Computed values

amorphous In-Ga-Zn oxide (In:Ga:Zn = 2:1:1), Ga atom (bonded to 4 O; 3.85 Å from the defect) at an O vacancy (charge 0; the missing O was bonded to 3 In and 1 Zn; nearest metals In at 1.8 Å, In at 2.0 Å, Zn at 2.1 Å, In at 2.6 Å and Ga at 3.3 Å) by HSE06 on r2SCAN geometries (remark: such values missed their lab check; a learned potential made the glass) => ⁷¹Ga quadrupole coupling constant (C_Q) -14.7 MHz
rocksalt-structured GaN with substitutional Gd at a cation fraction of 8.33%, 0 GPa, Ga44Gd4N48 quasirandom supercell, single configuration by r2SCAN+rVV10 (remark: not checked against measurements) => cell length a 4.298 Å
EtSH adsorbed on bare monoclinic HfO2(-111), molecular adsorption, coverage 0.76 nm⁻² by RPA+rSE@PBEsol//r2SCAN+rVV10 (remark: not checked against measurements; at best metastable, as a reacted form is lower in r2SCAN+rVV10) => adsorption energy E_ads (negative = exothermic) -1.19 eV
molybdenum disilicide (MoSi2) (I4/mmm), interstitial platinum (Pt_i) diffusion by PBEsol on r2SCAN geometries (remark: not checked against measurements) => in-plane migration barrier, (001) plane 3.28 eV, upper bound on the 3D migration barrier 3.87 eV
low-density amorphous InGaZnO4 (5.53 g/cm³), O atom (bonded to 3 In and 1 Zn; 3.24 Å from the defect) at interstitial H (charge +1; as a hydroxyl; nearest metals Zn at 2.4 Å, Zn at 2.5 Å, Zn at 2.7 Å, In at 3.1 Å and Ga at 3.4 Å) by r²SCAN (remark: such values missed their lab check; a learned potential made the glass; includes a lasting rearrangement of the glass) => NQCC C_Q for ¹⁷O -3.04 MHz, ηQ 0.69
β-Si3N4(0001), surface coverage 6.0 NH2 nm⁻² and 6.0 NH nm⁻², reaction N-WCl4* + NH3 → N-WCl3(NH2)* + HCl (co-reactant's ligand exchange; following N-H* + WCl5 → N-WCl4* + HCl; the grafted W is bonded to one N of the surface; one surface proton has also moved), 1.50 nm² slab cell by ωB97M-V//r2SCAN+rVV10 (remark: r2SCAN+rVV10 missed its lab check on barriers) => activation barrier relative to the adsorbed state 1.28 eV, transition-state energy relative to the separated reactants 0.27 eV, activation energy of the reverse reaction starting from an intermediate 0.62 eV, energetic span of the reaction path, desorption included (largest rise from any state to a later one) 1.74 eV
AlO + F channel of gas-phase AlOF dissociation by B2GP-PLYP-D3(BJ)//ωB97X-D3(BJ) (remark: not checked against measurements) => 0 K bond dissociation energy 6.07 eV
diamond-cubic Ge (Fd-3m), N on Ge's site, at the measured lattice, charge 0, spin 1/2, about C3v symmetry, nucleus: Ge with 4 Ge at 2.45 to 2.48 Å, 4.21 Å from the atom with the most spin, mean of 3 alike by DD-PBE0 on HSE06 geometries (remark: probably depends on the cell's size; sensitive to the k-mesh) => Voronoi atomic spin population ρ 0.008 electrons
zirconium oxide (ZrO2) (P42/nmc), lead substituting for zirconium by r2SCAN with HSE06 band edges (remark: spin-orbit coupling matters here, and is left out; the host's gap may be too narrow; the carriers probably lie mostly on the host's atoms) => charge-state transition level (0/−2) referenced to the VBM 3.07 eV, charge-state transition level (0/−2) under the CBM 2.64 eV
bare C54-TiSi2(001), F atom (bonded to Ti of the surface) of reacted WF6 (split into F4W (on Si and Ti), F (on Si and Ti) and F (on Ti)), coverage 0.64 per nm² by r2SCAN on r2SCAN+rVV10 geometries (remark: the thin slab distorts; the surface is metastable, as it has a lower form; other products may be lower) => ground-state QTAIM charge of F -0.66 e, F Bader charge (core-hole state, incl. hole charge) 0.00 e, increase in the adsorbate's Bader electron population with the core hole (an overestimate of the charge transfer) 0.44
[Au(NH3)2(OH)(H2O)]²⁺(aq), singlet, square-planar structure by B3LYP-D4/C-PCM with no outer waters => bond distance between Au and the ammonia nitrogen 2.047 Å, Au–O(hydroxo) bond length 1.951 Å, r(Au–O_water) 2.083 Å
bare Si(100)-p(2×2) surface with asymmetric dimers, one impact of a neutral 15 eV Ar atom, 0° off normal, aimed 0.1 Å from the uppermost Si, initial line of flight 0.10 Å from top Si and 1.82 Å from Si at depth 1.4 Å, T_sub = 0 K, depth w.r.t. the uppermost host atom (+ below, − above) by r2SCAN molecular dynamics (remark: one trajectory, not a mean) => kinetic energy (KE) of the bombarding particle after 1.3 fs 14.99 eV, kinetic energy (KE) of the bombarding particle after 8.9 fs 14.83 eV, kinetic energy (KE) of the bombarding particle after 16.7 fs 13.98 eV, kinetic energy (KE) of the bombarding particle after 24.9 fs 11.49 eV, kinetic energy (KE) of the bombarding particle after 32.5 fs 5.50 eV, kinetic energy (KE) of the bombarding particle after 36.9 fs 2.50 eV
the gas-phase dissociative ionization e⁻ + NiCl2(NH3) → NiCl2 + NH3⁺ + 2 e⁻ by PBE0-D3(BJ)//ωB97X-D3(BJ) (remark: not checked against measurements) => thermochemical reaction threshold ΔE(0 K) 11.21 eV
gas-phase dissociation SiCl2(NMe2)2⁻ → SiCl2(NMe2) + NMe2⁻ by ωB97M-V//ωB97X-D3(BJ) (remark: not checked against measurements; the ion is at best metastable; a dipole-bound anion wouldn't show in this basis) => ΔE of dissociation at 0 K 3.52 eV
gaseous TaCl3Br, name: bromotrichlorotantalum by ωB97M-V without VV10//ωB97X-D3(BJ) => permanent electric dipole moment 0.11 D
gas-phase reaction BH2Ph → BH + C6H6 by ωB97M-V//PBE0-D3(BJ) (remark: not checked against measurements) => molar enthalpy of reaction, Δ_rH_m, at 298 K 378.7 kJ mol⁻¹, ΔGr at 298 K and 1 bar 341 kJ mol⁻¹, ΔGr at 500 K and 1 bar 315 kJ mol⁻¹, ΔGr at 700 K and 1 bar 290 kJ mol⁻¹
C11b molybdenum digermanide, r²SCAN geometry by LAK + Boltzmann transport with a constant relaxation time (remark: the same calculation in r2SCAN missed its lab check on Hall coefficients for a constant mean free path; the mean Hall coefficient's sign depends on the scattering that is assumed) => weak-field ordinary Hall coefficient at 295 K with the magnetic field along the a axis -11.5 ×10⁻¹⁰ m³/C, low-field ordinary RH (295 K, H ∥ c) 68.2 ×10⁻¹⁰ m³/C, ordinary RH at 295 K (low-field limit, directional average, negative if electron-like) 15.1 ×10⁻¹⁰ m³/C
α-aluminium oxide (R-3c), carbon interstitial, total magnetic moment 1 μB for q = +1 and 0 μB for q = 0, metastable configuration at q = 0 by HSE06 (remark: one charge is never the lowest (negative U); such energies were too low in their lab check) => vertical luminescence energy for conduction-band electron capture, initial defect charge +1 0.82 eV, vertical photoionisation energy for electron release from charge state 0 6.02 eV, vertical emission energy for radiative hole capture at charge state 0 2.10 eV, optical ionization energy (vertical) for hole detrapping from charge +1 7.29 eV
CoSi2 (Fm-3m), free-standing 1.24 nm thick (100) film, 9 atomic layers, both faces Si-terminated, with 7.1 F atoms/nm² adsorbed in an ordered layer on the top face, 300 K, current along [011] by RPBE on rescaled r2SCAN geometries (remark: not checked against measurements) => G_ball/W (ΔEF = -0.2 eV) 12.7 G₀/nm, G_ball/W (ΔEF = -0.1 eV) 12.4 G₀/nm, G_ball/W (ΔEF = +0.1 eV) 11.8 G₀/nm, G_ball/W (ΔEF = +0.2 eV) 10.5 G₀/nm
O-covered Ir(111) (0.25 ML, fcc sites, 2×2), surface Ir atom (bonded to 9 Ir, and to N of the adsorbate; 1.2 Å below the adsorbate-free surface's top heavy atom) beside intact adsorbed N2O, areal coverage of 0.98 per square nanometer by r2SCAN ΔSCF on r2SCAN+rVV10 geometries (remark: at best metastable, as a reacted form is lower) => BE(Ir 4f7/2) relative to the Fermi edge with single-line experimental calibration 60.64 eV, Ir 4f7/2 chemical shift referenced to the substrate's own Ir 4f7/2 line -0.17 eV, Ir 4f7/2 core-level shift excluding final-state screening, relative to the same line of the substrate -0.27 eV, final-state contribution to the Ir 4f7/2 core-level shift relative to the substrate peak 0.10 eV
gas-phase dissociative electron attachment e⁻ + ZnCp → Zn + Cp⁻ by B2GP-PLYP-D3(BJ)//ωB97X-D3(BJ) (remark: not checked against measurements) => thermochemical reaction threshold ΔE(0 K) -1.10 eV
amorphous-state HfF4, reaction HfCl* + F* + SiCl4(g) → HfCl2* + SiFCl3(g) at a top Hf atom (originally bonded to 6 F), lateral cell area of 1.39 nm² by HSE06-D3(BJ)//r2SCAN+rVV10 (remark: not checked against measurements; one site of one small amorphous model) => ligand uptake energy (negative = exothermic) -0.29 eV
surface reaction AlF(ads) → Al(ads) + F(ads) on Al/Ni-terminated NiAl(110) by harmonic transition-state theory on rev-vdW-DF2 (remark: this method missed its lab check on barriers) => log10 k_fwd (s⁻¹) at 200 °C -1.0, log10 k_fwd (s⁻¹) at 300 °C 1.4, log10 k_fwd (s⁻¹) at 400 °C 3.1, 300 °C reverse rate constant per site at unit coverages, log10(k/s⁻¹) 12.5, log10 γ at 300 °C, γ = reaction probability per gas-surface collision 0.0
layered hexagonal (held flat) GaN with Sc on 16.7% of the cation sites, clamped to the wurtzite phase's (0001) plane at -3% biaxial strain, one quasi-random Ga40Sc8N48 cell by HSE06 on r2SCAN+rVV10 geometries (remark: not checked against measurements) => energy relative to the wurtzite film 587.1 meV per formula unit